First-principles data

Crystal & Space group & Method & Shortest Pu–O distance [Å] & Shortest Rb–O distance [Å] \\
\hline
RbPu3O9 & P-1 & r2SCAN+U & 1.86 & 3.48 \\